formula & symmetry & case & theory & remark & principal ²⁷Al hyperfine value (smallest in size) [MHz] & principal ²⁷Al hyperfine value (middle in size) [MHz] & principal ²⁷Al hyperfine value (largest in size) [MHz] \\
\hline
AlN & - & complex formed by sulfur on the nitrogen site and hafnium on the aluminum site, charge +1, spin 1/2, about Cs symmetry, nucleus: Al with 4 N at 1.86 to 1.96 Å, 2.83 Å from the atom with the most spin & HSE06 hybrid DFT & the isotropic part lacks core polarization & 20.6 & 21.2 & 22.2 \\
HfZrO$_{4}$ & #7 & complex formed by carbon on the oxygen site and aluminum on the zirconium site, polar orthorhombic phase, Hf and Zr in alternate (001) planes, charge 0, spin 1/2, on the O site with 1 Hf and 2 Zr at a mean 2.11 Å, about C1 symmetry, nucleus: Al with 3 O at 1.77 to 1.85 Å and 1 C at 1.94 Å, part of the defect, 1.94 Å from the atom with the most spin & HSE06 hybrid DFT & the isotropic part lacks core polarization & -46.5 & -51.3 & -53.3 \\
α-Al$_{2}$O$_{3}$ & #167 & technetium on the aluminum site, charge +2, spin 1, about C1 symmetry, nucleus: Al with 6 O at 1.84 to 1.96 Å, 3.32 Å from the atom with the most spin & HSE06 hybrid DFT & the isotropic part lacks core polarization & 5.63 & 5.82 & 8.93 \\